First-principles data

Compound; Space group; System; Functional; Remark; Result; observed
AlAs (1 1 0); -; 14.1 Å film; PBE; doubtful: it includes the strain energy of another functional's geometry; surface energy γ 0.76 J/m²; -
LiInTi2O6; R3, rhombohedral; Al incorporated on the In sublattice, 1 in 4; PBEsol; -; substitution energy E_sub -3.19 eV; -
SnGeS2Se2; P2/m, monoclinic; -; PBE+D3(BJ); -; "a-axis lattice constant 5.827 Å; b 3.633 Å; c 6.292 Å; calculated density 5.153 g/cm^3; mean nearest-neighbour (NN) spacing 2.525 Å; interaxial angle β in the conventional cell 90.79 degrees"; -
ordered Si0.5Ge0.5; P2_1/m, monoclinic; neutral Si antisite on the Ge site (next to 1 Ge and 3 Si), under +2% of biaxial strain in the (001) plane ({110} on the underlying cubic axes), 64-atom cell, Ge-rich; r2SCAN; doubtful: it includes the strain energy of another functional's geometry; E_form 0.00 eV; -
PdNi (1 0 0); Pmmn, orthorhombic; 8.1 Å film; vdW-DF-cx; -; calculated VBM–CBM gap 0.00 eV; -
Ni2Cu2Al3In; I4mm, tetragonal; -; PBE; -; "calculated density 6.688 g/cm^3; mean nearest-neighbour (NN) spacing 2.540 Å; a-axis lattice constant 4.222 Å; c 12.27 Å; average bond length from Al to its 14 closest atoms 2.767 Å; average bond length from In to its 14 closest atoms 2.836 Å"; -
Si3Sn2Ge; Cm, monoclinic; -; PW91; -; atomic volume 25.9 Å^3/atom; -
Ga5P3As2; R3m; (11-20) surface, 7.8 Å film; PBEsol; -; calculated lowest direct bandgap 1.493 eV; GaP0.6As0.4 (alloy, F-43m): smallest direct gap = 2.16 eV (polycrystal, 1e+17 carriers per cm³, 300 K, electroreflectance)